Computed values

We ran r2SCAN molecular dynamics on the recoil ejection of WCl from the surface of pristine W(110) after an uptake of 3.5 Cl atoms nm⁻² (recoil of 12.74 eV along the outward normal given to the entire WCl group with the ligands it shares with neighbours, 10 W–W and 2 Cl–W surface bonds, W 1.91 Å beneath the top atom, cell area 0.85 nm², 0 K, one trajectory) and found that its magnetic moment within the WCl's atomic spheres (at 16.14 fs) is 0.00 μB, its magnetic moment within the WCl's atomic spheres (at 33.46 fs) is 0.00 μB, its magnetic moment within the WCl's atomic spheres (at 52.17 fs) is 0.00 μB, its magnetic moment within the WCl's atomic spheres (at 71.94 fs) is 2.47 μB, its magnetic moment within the WCl's atomic spheres (at 94.35 fs) is 3.18 μB and its magnetic moment within the WCl's atomic spheres (at 124.47 fs) is 3.60 μB.